First-principles data

## Fm-3m ThN(100) on P-4m2 Ga2AsP(001) [zincblende (100)]
r²SCAN+rVV10 with HSE06 band edges results
remark: this method failed a lab check: a barrier's change between two metals on one substrate
Schottky barrier height for electrons: 0.758 eV
Schottky barrier height for holes: 1.00 eV

## Fm-3m Ag(100) on P-4m2 AlInAs2(112) [zincblende (110)], fit 4
r²SCAN+rVV10 with HSE06 band edges results
remark: this method failed a lab check: a barrier's change between two metals on one substrate
Schottky barrier height for electrons: 0.658 eV
Schottky barrier height for holes: 0.740 eV

## MnIr(110) [P4/mmm]/CrGeTe₃(0001) [R3̄] interface
r²SCAN+rVV10 with HSE06 band edges results
remark: this method failed a lab check: a barrier's change between two metals on one substrate
Schottky barrier height for electrons: 0.280 eV
Schottky barrier height for holes: 0.380 eV

## monolayer WSe2 on Y(10-10)
r²SCAN+rVV10 with HSE06 band edges results
remark: the sheet didn't stay whole; this method failed a lab check: a barrier's change between two contacts, against spectra
Schottky barrier height for electrons: 0.949 eV
Schottky barrier height for holes: 0.800 eV

## interface between Pd and Ga₂AsSb(110)
r²SCAN with HSE06 band edges results
remark: this method failed a lab check: a barrier's change between two contacts on one III–V crystal; this method failed a lab check: a barrier's change between two nitrides or other such compounds on Si or Ge
Schottky barrier height for electrons: 0.245 eV
Schottky barrier height for holes: 0.167 eV

## TiN(100) [Fm3̄m]/GaS(0001) [P6₃/mmc] interface
r²SCAN+rVV10 with HSE06 band edges results
remark: this method failed a lab check: a barrier's change between two metals on one substrate
Schottky barrier height for electrons: 0.193 eV
Schottky barrier height for holes: 2.08 eV

## Pb(111) contact to single-layer PtSe₂
r²SCAN+rVV10 with HSE06 band edges results
remark: this method failed a lab check: a barrier's change between two contacts, against spectra
Schottky barrier height for electrons: 0.648 eV
Schottky barrier height for holes: 1.09 eV

## LaGa₂(0001) [P6/mmm]/CaP(101̄0) [P6̄2m] interface
r²SCAN+rVV10 with HSE06 band edges results
remark: this method failed a lab check: a barrier's change between two metals on one substrate
Schottky barrier height for electrons: 0.408 eV
Schottky barrier height for holes: 0.619 eV